Computed values

r2SCAN+rVV10 predicts that Ce4GePo3 (I4/mmm) has a sizes of spin moments (with spin-orbit coupling, Ce) of 1.05 μB and a net spin moment (with spin-orbit coupling) of 4.40 μB per formula unit. r2SCAN gives Na4PuO4(OH)3·2H2O (P-1) a sizes of spin moments (with spin-orbit coupling, Pu) of 0.90 μB and a net spin moment (with spin-orbit coupling) of 0.94 μB per formula unit. r2SCAN+rVV10 predicts that K2AgPuCl8 (P2/m) has a sizes of spin moments (with spin-orbit coupling, Ag) of 0.36 μB, a sizes of spin moments (with spin-orbit coupling, Pu) of 3.60 μB and a net spin moment (with spin-orbit coupling) of 2.85 μB per formula unit. r2SCAN+U+rVV10 predicts that Co2PbKCl8 (R-3) has a sizes of spin moments (with spin-orbit coupling, Co) of 2.60 μB and a net spin moment (with spin-orbit coupling) of 6.61 μB per formula unit. r2SCAN+U+rVV10 gives SnMnOCl2 (Cmcm) a sizes of spin moments (with spin-orbit coupling, Mn) of 4.34 μB. r2SCAN gives HfCo2Zn (P4/mmm) a sizes of spin moments (with spin-orbit coupling, Co) of 1.28 μB. r2SCAN+U+rVV10 predicts that CoTl3Cl5 (I4/mcm) has a sizes of spin moments (with spin-orbit coupling, Co) of 2.57 μB. r2SCAN+rVV10 predicts that UBa2K3S6 (C2/m) has a sizes of spin moments (with spin-orbit coupling, U) of 1.10 μB. r2SCAN gives Am2SrK3O6 (C2/m) a sizes of spin moments (with spin-orbit coupling, Am) of 4.85 μB and a net spin moment (with spin-orbit coupling) of 10.66 μB per formula unit. r2SCAN+U+rVV10 gives Tl5V2Cl12 (P-1) a sizes of spin moments (with spin-orbit coupling, V) of 1.51 μB. r2SCAN gives Ti3Ir2Pt (Cmmm) a sizes of spin moments (with spin-orbit coupling, Ti) of 0.34 μB. r2SCAN predicts that NpAcN3 (R-3c) has a sizes of spin moments (with spin-orbit coupling, Np) of 1.15 μB. r2SCAN+rVV10 predicts that MnTa4S10 (R3m) has a sizes of spin moments (with spin-orbit coupling, Mn) of 2.97 μB and a net spin moment (with spin-orbit coupling) of 0.82 μB per formula unit. r2SCAN predicts that Co5MnHf2B2 (P4/mbm) has a sizes of spin moments (with spin-orbit coupling, Mn) of 3.50 μB and a net spin moment (with spin-orbit coupling) of 5.63 μB per formula unit. r2SCAN predicts that AlIrCoY2 (Imm2) has a sizes of spin moments (with spin-orbit coupling, Co) of 1.20 μB and a net spin moment (with spin-orbit coupling) of 0.96 μB per formula unit. r2SCAN+U gives Rb3NiPu2O9 (P-3m1) a sizes of spin moments (with spin-orbit coupling, Ni) of 1.66 μB and a net spin moment (with spin-orbit coupling) of 4.79 μB per formula unit. r2SCAN gives GaIr5Ti2B2 (P4/mbm) a sizes of spin moments (with spin-orbit coupling, Ti) of 0.34 μB. r2SCAN+rVV10 predicts that InCeNa2Te4 (P2/m) has a sizes of spin moments (with spin-orbit coupling, Ce) of 0.84 μB. r2SCAN gives ThCe4N5H4 (I-4) a sizes of spin moments (with spin-orbit coupling, Ce) of 0.21 μB and a net spin moment (with spin-orbit coupling) of 0.97 μB per formula unit. r2SCAN gives Co3MnSb12 (R-3) a sizes of spin moments (with spin-orbit coupling, Mn) of 3.06 μB, a sizes of spin moments (with spin-orbit coupling, Co) of 0.30 μB and a net spin moment (with spin-orbit coupling) of 2.05 μB per formula unit. r2SCAN+U gives CoAcNaO4 (P21/m) a sizes of spin moments (with spin-orbit coupling, Co) of 2.95 μB and a sizes of spin moments (with spin-orbit coupling, O) of 0.37 μB. r2SCAN+U predicts that Sr3CrSbO7 (I4mm) has a sizes of spin moments (with spin-orbit coupling, Cr) of 2.36 μB. r2SCAN+U predicts that FeSbO4 (Cmmm) has a sizes of spin moments (with spin-orbit coupling, Fe) of 4.03 μB. r2SCAN+rVV10 predicts that PbRuCl6 (C2/m) has a sizes of spin moments (with spin-orbit coupling, Ru) of 1.21 μB. r2SCAN gives VAmO4 (Fddd) a sizes of spin moments (with spin-orbit coupling, Am) of 5.22 μB. r2SCAN+U gives TiFr2F5 (Pmmm) a sizes of spin moments (with spin-orbit coupling, Ti) of 0.71 μB. r2SCAN+U predicts that CrSnB2O6 (P-1) has a sizes of spin moments (with spin-orbit coupling, Cr) of 3.20 μB. r2SCAN predicts that CeLi2SbS4 (Imma) has a sizes of spin moments (with spin-orbit coupling, Ce) of 0.98 μB and a net spin moment (with spin-orbit coupling) of 0.99 μB per formula unit. r2SCAN+rVV10 predicts that NpTl4Te4 (C2/m) has a sizes of spin moments (with spin-orbit coupling, Np) of 3.14 μB. r2SCAN+U gives IrCuCa2O6 (C2/m) a sizes of spin moments (with spin-orbit coupling, Cu) of 0.67 μB and a sizes of spin moments (with spin-orbit coupling, Ir) of 1.03 μB. r2SCAN+rVV10 predicts that CuBiRbCl6 (C2) has a sizes of spin moments (with spin-orbit coupling, Cu) of 0.59 μB and a net spin moment (with spin-orbit coupling) of 1.00 μB per formula unit. r2SCAN predicts that Ta2Gd2O7Cl2 (C2/m) has a sizes of spin moments (with spin-orbit coupling, Gd) of 6.85 μB.